Crystal & Symmetry & Method & Remark & Result \\
\hline
monolayer MoSe2/graphite & - & r2SCAN+rVV10 & - & unrelaxed work of adhesion 0.327 J/m^2; interlayer distance 3.54 angstrom; contact work function 4.30 eV; ΔE_vac on adding the sheet 0.218 eV \\
Zn0.9375Mg0.0625Se/Al0.75Ga0.25P on GaAs0.4375P0.5625(110) & - & HSE06 + SOC & this method failed a lab check: barrier for electrons & conduction band discontinuity ΔE_c (positive if higher in Al0.75Ga0.25P) -0.103 eV \\
half-Heusler VFeSb(110)/cubic InSb(110) interface & - & r2SCAN+rVV10 & - & interface separation energy 1.54 J/m^2; d_min (film–substrate) 2.48 angstrom; interfacial dipole shift -0.0248 eV \\
orthorhombic BaSiO3(001)/orthorhombic Si2N2O(110) & - & r2SCAN+rVV10 with HSE06 band edges & - & valence band discontinuity ΔE_v (positive if higher in BaSiO3) -0.297 eV; conduction band discontinuity ΔE_c (positive if higher in BaSiO3) -0.488 eV \\
tetragonal Ba2PbO4(001) with an α-Pt2Si(100) overlayer & - & r2SCAN+rVV10 with HSE06 band edges & this method failed a lab check: a barrier's change between two metals on one substrate & n-type Schottky barrier height 0.0234 eV; p-type Schottky barrier height 2.39 eV \\
cubic Ir(100)/tetragonal BaWO4(112) interface, fit 4 & - & r2SCAN+rVV10 & this method failed a lab check: work of separation & interface separation energy 1.21 J/m^2 \\
P63mc CdSe(11-20) on P42/mmc PtS(112) & - & r2SCAN+rVV10 with HSE06 band edges & - & valence band discontinuity ΔE_v (positive if higher in CdSe) -0.424 eV; conduction band discontinuity ΔE_c (positive if higher in CdSe) -0.533 eV \\
AlGaAs2(110)/ScSi interface & - & r2SCAN with HSE06 band edges & this method failed a lab check: a barrier's change between two contacts on one III–V crystal; this method failed a lab check: a barrier's change between two nitrides or other such compounds on Si or Ge & n-type Schottky barrier height 0.589 eV; p-type Schottky barrier height 1.15 eV \\
P-6m2 WC(10-10) on P-6m2 TaN(10-10) & - & r2SCAN+rVV10 & - & d_min (film–substrate) 2.23 angstrom \\
Ti3ZrBi2Na2O12 & P4 & DFT (r2SCAN) & - & strain ε of the best symmetry-retaining coincidence lattice with Si(001) 0.1 %; smallest commensurate supercell area on Si(001) with at most 2% strain 30 Å²; in-plane strain for the best simple symmetry-conserving match to the silicon (001) substrate 0.1 %; lattice mismatch strain with Si(001) at the best simple match 0.1 % \\
eta-Ti3N2 & R-3m & rev-vdW-DF2 & - & theoretical density 5.14 g cm⁻³; energy relative to competing phases 25 meV per atom; N(E_F) 0.44 per eV per atom \\
rhombohedral Al2O3(0001)/rhombohedral Sb2Te2Se(0001) interface & - & r2SCAN+rVV10 & - & interface separation energy 0.386 J/m^2; d_min (film–substrate) 3.01 angstrom; interfacial dipole shift 0.786 eV \\
HfInTe & P4/nmm & DFT (r2SCAN) & - & bulk modulus K 89 GPa \\
hexagonal ZnO(10-10)/rhombohedral ZnPdF6(01-12) interface & - & r2SCAN+rVV10 & - & interface separation energy 0.734 J/m^2; d_min (film–substrate) 2.01 angstrom; interfacial dipole shift -1.54 eV \\
hexagonal WN(0001)/fcc Cu(111) interface, fit 3 & - & r2SCAN+rVV10 & - & interface separation energy 4.77 J/m^2; d_min (film–substrate) 2.48 angstrom; contact potential difference 0.307 eV \\
cubic LiCl(100)/cubic BeSe(110) interface, fit 2 & - & r2SCAN+rVV10 & - & interface separation energy 0.346 J/m^2; d_min (film–substrate) 2.13 angstrom; interfacial dipole shift -1.19 eV \\
cubic ZnS(110)/tetragonal AgGaS2(101) & - & r2SCAN+rVV10 with HSE06 band edges & - & valence band discontinuity ΔE_v (positive if higher in ZnS) -0.424 eV; conduction band discontinuity ΔE_c (positive if higher in ZnS) 0.709 eV \\
BiAl0.75Sc0.25O3/NaSbO3 heterojunction, pseudomorphic on LaAlO3(001) & - & a dielectric-dependent hybrid + SOC & this method failed a lab check: barrier for electrons & conduction band discontinuity ΔE_c (positive if higher in NaSbO3) -1.10 eV \\
cubic HfRu(110)/rhombohedral InF3(01-12) interface & - & r2SCAN+rVV10 & - & d_min (film–substrate) 2.10 angstrom; interfacial dipole shift 0.135 eV \\
cubic NbC(100)/trigonal PtSe2(0001) interface & - & r2SCAN+rVV10 & - & interface separation energy 0.954 J/m^2; d_min (film–substrate) 2.79 angstrom; contact potential difference -1.24 eV \\
Pnma Ni2Ge(001) on Fm-3m MgO(100) & - & r2SCAN+rVV10 with HSE06 band edges & this method failed a lab check: a barrier's change between two metals on one substrate & n-type Schottky barrier height 3.37 eV; p-type Schottky barrier height 3.32 eV \\
F-43m ZnSe(110) on Pnma CaSnO3(001) & - & r2SCAN+rVV10 & - & interface separation energy 1.20 J/m^2; d_min (film–substrate) 2.00 angstrom; interfacial dipole shift 0.665 eV \\
BaC6 & P63/mmc & DFT (r2SCAN) & - & net magnetization 0.00 Bohr magnetons per atom \\
In0.3125Ga0.6875Sb/In0.25Al0.375Ga0.375As0.1875Sb0.8125 heterojunction, pseudomorphic on In0.125Al0.875Sb(001) & - & HSE06 + SOC & - & conduction band discontinuity ΔE_c (positive if higher in In0.25Al0.375Ga0.375As0.1875Sb0.8125) 0.194 eV; valence band discontinuity ΔE_v (positive if higher in In0.3125Ga0.6875Sb) 0.243 eV; calculated energy gap of In0.3125Ga0.6875Sb 0.299 eV; calculated energy gap of In0.25Al0.375Ga0.375As0.1875Sb0.8125 0.736 eV \\
Au3Al on amorphous ZrO2 & - & DFT (r2SCAN) & a learned potential made the glass & vacuum WF of the gate electrode with the dielectric removed 4.51 eV; unrelaxed W_sep 1.59 J/m^2 \\
InAs0.375P0.625/Si0.125Ge0.75Sn0.125 heterojunction, pseudomorphic on In0.5Ga0.5As(110) & - & HSE06 + SOC & this method failed a lab check: barrier for electrons & conduction band discontinuity ΔE_c (positive if higher in Si0.125Ge0.75Sn0.125) -0.113 eV \\
P-3m1 PdTe2(0001) on P42/mnm SnO2(110) & - & r2SCAN+rVV10 with HSE06 band edges & this method failed a lab check: a barrier's change between two metals on one substrate & n-type Schottky barrier height -0.281 eV; p-type Schottky barrier height 3.13 eV \\
I-4 ZnIn2Se4(100) on F-43m ZnSe(100), fit 2 & - & r2SCAN+rVV10 with HSE06 band edges & - & valence band discontinuity ΔE_v (positive if higher in ZnIn2Se4) -0.126 eV; conduction band discontinuity ΔE_c (positive if higher in ZnIn2Se4) -0.652 eV \\
ReW9 & P-1 & DFT (r2SCAN) & - & bulk modulus K 326 GPa \\
cubic ZnAl2O4(110)/cubic CdTe(110) interface & - & r2SCAN+rVV10 & - & interface separation energy 0.515 J/m^2; d_min (film–substrate) 2.14 angstrom; interfacial dipole shift 0.650 eV \\
trigonal SiO2(01-11)/tetragonal Ca4Sb2O(001) & - & r2SCAN+rVV10 with HSE06 band edges & - & valence band discontinuity ΔE_v (positive if higher in SiO2) -4.96 eV; conduction band discontinuity ΔE_c (positive if higher in SiO2) 1.54 eV \\
C15 NdMg2(111)/hexagonal GaN(10-10) interface & - & r2SCAN+rVV10 & - & d_min (film–substrate) 2.61 angstrom; interfacial dipole shift -0.620 eV \\